DFT results

W$_{24}$Mo$_7$Ge (Fm$\bar{3}$m, no. 225), (1 1 0) surface plane by DFT (r2SCAN) -> surface energy 3.28 J/m²
MgZnSnO$_4$ (P4$_1$22, no. 91), (0 0 1) surface plane by DFT (r2SCAN) (remark: may be polar) -> surface energy 1.82 J/m²
ZrNbN$_2$ (P4/mmm, no. 123), (2 1 0) surface plane by r2SCAN+rVV10 -> surface energy 2.12 J/m²
KPb$_4$Se$_5$ (C2/m, no. 12), (2 0 1) surface plane by r2SCAN+rVV10 -> surface energy 0.36 J/m²
Pt3Cd2 (P4/m), (111) surface by DFT (r2SCAN) -> surface energy 1.44 J/m²
Ti$_2$GeC MAX phase (P6$_3$/mmc, no. 194), (0001) surface plane by r2SCAN+rVV10 -> surface energy 2.88 J/m²
ilmenite CdSnO$_3$ (R$\bar{3}$, no. 148), (0001) surface plane by DFT (r2SCAN) -> surface energy 0.70 J/m²
Mg$_2$CdTe$_3$ (Cc, no. 9), (3 3 $\bar{1}$) surface plane by DFT (r2SCAN) -> surface energy 0.35 J/m²
Tl$_2$Ag$_2$GeTe$_4$ (Ibam, no. 72), (1 1 2) surface plane by DFT (r2SCAN) -> surface energy 0.21 J/m²
Si$_2$BSb (I$\bar{4}$2d, no. 122), (1 1 6) surface plane by DFT (r2SCAN) -> surface energy 1.16 J/m²
CuGe$_{12}$Si$_{16}$P$_3$ (P1, no. 1), (0 0 1) surface plane by DFT (r2SCAN) (remark: may be polar) -> surface energy 1.09 J/m²
Hf$_2$Cr$_2$C$_3$ (C2/m, no. 12), (0 0 1) surface plane by DFT (r2SCAN) -> surface energy 1.90 J/m²
Zr$_2$CoP (P2$_1$/m, no. 11), (1 0 $\bar{1}$) surface plane, non-spin-polarized by DFT (PBEsol) -> surface energy 1.69 J/m²
Hf2Ti2N3 (C2/m), (31-1) surface by DFT (r2SCAN) -> surface energy 1.70 J/m²
LaCu$_2$Ge$_2$ (I4/mmm, no. 139), (1 0 4) surface plane by DFT (r2SCAN) -> surface energy 1.13 J/m²
Dy5Zn3 (P4/mmm), (104) surface by DFT (r2SCAN) -> surface energy 1.09 J/m²